Computed values

## diamond-cubic Ge (space group Fd-3m), Au_{i} defect
r²SCAN results
Bader charge on Au for defect charge state q = +1: -0.44 e

## diamond (C), Au_{i} defect
r²SCAN results
remark: the guest may have taken a host atom's site; this charge state isn't settled
Bader charge on Au for defect charge state q = +1: 0.61 e
Bader charge on Au for defect charge state q = -1: 0.53 e

## zinc-blende InAs (space group F-43m), Au on In's site
r2SCAN+rVV10 results
Bader charge on Au for defect charge state q = -1: -0.25 e

## rock-salt MgO, Au_{i} defect
r²SCAN results
Bader charge on Au for defect charge state q = +3: 0.83 e
Bader charge on Au for defect charge state q = +2: 0.37 e
Bader charge on Au for defect charge state q = +1: 0.03 e
Bader charge on Au for defect charge state q = 0: -0.52 e
Bader charge on Au for defect charge state q = -1: -1.08 e